Simulation summary

pristine monoclinic HfO2(-111), C atom (in C6H16NSi; bonded to H, N and 2 C; one of 2 alike) of reacted SiH3(NiPr2) (split into C6H16NSi (on O) and H (on Hf)), adsorbate coverage of 0.76 per nm²; r2SCAN ΔSCF on r2SCAN+rVV10 geometries (remark: its lab check passed, but had no case like this; other products may be lower); core-level C 1s binding energy (from the vacuum level of the adsorbate-free surface, calibrated to one measured line) 291.13 eV